{"formula": "ordered Hg0.25Zn0.75S0.75Te0.25", "sg": "R3m, No. 160", "xc": "Stillinger-Weber (force field)", "atomic volume [Å3/atom]": 23}
{"formula": "TiTaNiGa5", "sg": "P4/mmm, No. 123", "xc": "DFT (PBEsol)", "atomic volume [Å3/atom]": 15}
{"formula": "Ba3VN3", "sg": "Cmcm, No. 63", "xc": "PET-OMat-S (machine-learned potential)", "atomic volume [Å3/atom]": 22}
{"formula": "Co3Pt", "sg": "I4/mmm, No. 139", "xc": "DFT (PBEsol)", "atomic volume [Å3/atom]": 12}
{"formula": "PbB2O3F2", "sg": "P31m, No. 157", "xc": "r2SCAN+rVV10", "atomic volume [Å3/atom]": 10}
{"formula": "Zn2InSb2", "sg": "I4/mmm, No. 139", "xc": "hybrid DFT (HSE06)", "atomic volume [Å3/atom]": 25}
{"formula": "NaBaVF6", "sg": "P312", "xc": "hybrid DFT (HSE06)", "atomic volume [Å3/atom]": 17}
{"formula": "ordered Co2AlSi1.5Ge0.5", "sg": "Cm, No. 8", "case": "at 15 GPa", "xc": "optPBE-vdW", "atomic volume [Å3/atom]": 12}